## InAlS2 (space group I4/mcm)
r2SCAN results
E$_{form}$: -1.03 eV per atom

## H2Hg2O3 (space group P-3m1)
HSE06+D3(BJ) results
volume: 11.6 A^3/atom

## ZnLiNaSe2 (space group P3m1, trigonal)
PBEsol results
E$_{form}$: -0.98 eV per atom

## PbSb2O6-type CaSb2O6 (space group P-31m), -4.5% biaxial strain in the (0001) plane
PBEsol results
computed direct gap E$_{g}$,dir: 3.762 eV